Calculated properties

Formula  Symmetry  System  Method  Theoretical largest eigenvalue gap in the neighborhood of the Fermi level [eV]  Theoretical electronic gap between occupied and empty levels [eV]
BeHg3Zn2Te6  Cm  neutral vacancy on the zinc sublattice (site 2 of 2), cell size N_atoms = 36  r2SCAN+D3(BJ)  0.804  0.000